With HSE06-D3(BJ)//r2SCAN+rVV10 with a ωB97M-V cluster correction, we obtain for the etch step (*O)3ZrF + H2O(g) → (*O)2ZrF(OH)···*OH (H2O adding across the Zr-O back bond; Zr in place of the reacting Si atom) on single-silanol-terminated (101) surface of α-cristobalite SiO2 with a hydroxyl density of 4.9 nm⁻² (1.63 nm² surface cell) (remark: r2SCAN+rVV10 missed its lab check on barriers) an activation energy Ea with respect to the adsorbed reactant state of 0.93 eV, a TS energy relative to isolated reactants of -0.14 eV and an Ea,rev of 0.20 eV. With rev-vdW-DF2//r2SCAN+rVV10, we obtain for the reaction SiHCl(g) + H* → SiH2Cl* (insertion in a surface bond) at a surface Si atom on H-terminated Si(110) (1.25 nm² surface cell) (remark: not checked against measurements) an energy barrier measured from the adsorbed state of 0.19 eV, an ETS relative to separated reactants of -0.51 eV and an Ea,rev of 1.67 eV.